We ran PBEsol on LuAl<sub>3</sub>N<sub>4</sub> [P3m1] and found that its density is 5.469 g/cm³, its mean distance to the nearest neighbour is 1.924 Å, its lattice constant a is 3.232 Å, its lattice constant c is 10.47 Å and its mean distance from the Lu site to its 4 nearest neighbours is 2.120 Å. We ran LDA on hafnium mononitride [P6<sub>3</sub>/mmc] and found that its density is 14.33 g/cm³, its lattice constant a is 3.102 Å, its lattice constant c is 5.351 Å and its mean distance from the Hf site to its 6 nearest neighbours is 2.236 Å. In the lab, HfN (fcc, Fm-3m) shows a density of 13.84 g/cm³ (theoretical density). We ran PBE on Co<sub>2</sub>AlNi [Pmmm] and found that its density is 7.405 g/cm³, its mean distance to the nearest neighbour is 2.489 Å, its lattice constant a is 2.601 Å, its lattice constant b is 3.435 Å, its lattice constant c is 5.108 Å and its mean distance from the Al site to its 12 nearest neighbours is 2.543 Å. When MnHfF<sub>6</sub> [Fm-3m] is calculated with PBE, the density is 4.063 g/cm³, the mean distance to the nearest neighbour is 2.027 Å, the lattice constant a is 8.281 Å and the mean distance from the Mn site to its 6 nearest neighbours is 2.129 Å. Measurements on it find a density of 4.25 g/cm³ (X-ray density, X-ray powder diffraction). When In<sub>5</sub>N<sub>2</sub>Sb<sub>2</sub>As [C2] is calculated with PBEsol, the density is 6.359 g/cm³, the mean distance to the nearest neighbour is 2.354 Å, the lattice constant a is 12.72 Å, the lattice constant b is 5.793 Å, the lattice constant c is 9.075 Å and the β of the conventional cell is 134.0 °. We ran PBE+D3(BJ) on TiSnS4 [P-3m1] and found that its density is 3.982 g/cm³, its mean distance to the nearest neighbour is 2.498 Å, its lattice constant a is 3.533 Å, its lattice constant c is 11.37 Å and its mean distance from the Ti site to its 6 nearest neighbours is 2.450 Å. We ran PBE on Ba<sub>2</sub>ScTaO<sub>6</sub> [Amm2] and found that its density is 6.822 g/cm³, its mean distance to the nearest neighbour is 2.166 Å, its lattice constant a is 8.393 Å, its lattice constant b is 5.877 Å, its lattice constant c is 5.888 Å and its mean distance from the Sc site to its 6 nearest neighbours is 2.133 Å. We ran PBEsol on Zr2SiGe [Pmmm] and found that its density is 6.487 g/cm³, its mean distance to the nearest neighbour is 2.736 Å, its lattice constant a is 3.817 Å, its lattice constant b is 3.921 Å, its lattice constant c is 4.843 Å and its mean distance from the Zr site to its 12 nearest neighbours is 2.978 Å.